amorphous HfO2 with 6.7 OH per nm², reaction O-H* + HfCp(OMe)3 → O-Hf(C5H5)(OMe)2* + MeOH (HfCp(OMe)3 = (cyclopentadienyl)trimethoxohafnium) at a full inhibitor layer of aniline (bound by aniline + OH* → C6H6N* + H2O; 4.2 per nm²), less one molecule per cell,, 1.19 nm² cell
functional: ωB97M-V//r2SCAN+rVV10
remark: not checked against measurements; one patch of a glass that a learned potential made; the top may be a constrained point on the way into the layer
transition-state energy referenced to the reactants at infinite separation: -0.51 eV
ΔE‡ shift of the TS level by the inhibitor (inhibited − uninhibited, best site on each): 1.54 eV

SiO2(101) (α-cristobalite, NH2 coverage 4.9 nm⁻²), reaction N-H* + HfCp(NMe2)3 → N-Hf(NMe2)3* + CpH (HfCp(NMe2)3 = (cyclopentadienyl)tris(dimethylamido)hafnium), 1.63 nm² cell, gas at 10 Pa
functional: transition-state theory on HSE06-D3(BJ)//r2SCAN+rVV10
remark: r2SCAN+rVV10 missed its lab check on sticking probabilities; a higher saddle may lie on the way; a lower path may exist; the slab has a lower form; the surface is metastable, as it has a lower form; with estimated vibrations
base-10 logarithm of the per-site net rate in s⁻¹ at 150 °C, assuming no competing reactions: -13.5
base-10 logarithm of the per-site net rate in s⁻¹ at 250 °C, assuming no competing reactions: -11.7
base-10 logarithm of the per-site net rate in s⁻¹ at 350 °C, assuming no competing reactions: -10.5
base-10 logarithm of the per-site net rate in s⁻¹ at 450 °C, assuming no competing reactions: -9.6

bare tungsten(110), reaction Hf(MeCp)2Me2 → C14H19Hf* + H* (by C-H scission; Hf(MeCp)2Me2 = dimethylbis(methylcyclopentadienyl)hafnium) at a full inhibitor layer of aniline (bound by aniline → C6H6N* + ½ H2; 2.7 per nm²), less one molecule per cell,, 1.48 nm² cell, gas at 10 Pa
functional: transition-state theory on r2SCAN+rVV10
remark: not checked against measurements; with estimated vibrations
Arrhenius activation energy Ea with the adsorbed state as initial state, T = 250 °C: 0.15 eV
base-10 logarithm of the Arrhenius A factor for reaction from the adsorbed precursor state in s⁻¹ at 250 °C: 11.3
lg(k/s⁻¹) for the reaction starting from the adsorbed state, 250 °C: 9.9
log10(k_−1/s⁻¹) for the reverse step at 250 °C: 2.7
log10 of the reactive sticking probability at 250 °C: 0.0

bare (100) face of TiN, reaction [C8H18O3P]* + Mo(CO)6 → [C8H18O3P]Mo(CO)5* + CO at a full inhibitor layer of octylphosphonic acid (bound by OctPO3H2 → PC8H18O3* + ½ H2; 5.0 per nm²), 1.78 nm² cell
functional: rev-vdW-DF2//r2SCAN+rVV10
remark: not checked against measurements; from a constrained structure, not a true saddle
transition-state energy referenced to the reactants at infinite separation: 3.81 eV

bare Ru(0001), reaction Ru(tmm)(CO)3 → Ru(tmm)(CO)2* + CO* (Ru(tmm)(CO)3 = tricarbonyl(trimethylenemethane)ruthenium) at a full inhibitor layer of pinacolborane (bound by HBpin → BC6H12O2* + ½ H2; 2.5 per nm²), 1.57 nm² cell
functional: rev-vdW-DF2//r2SCAN+rVV10
remark: not checked against measurements; the inhibitors move aside, over an unknown barrier; the top may be a constrained point on the way into the layer
transition-state energy referenced to the reactants at infinite separation: 3.03 eV
ΔE‡ shift of the TS level by the inhibitor (inhibited − uninhibited, best site on each): 6.37 eV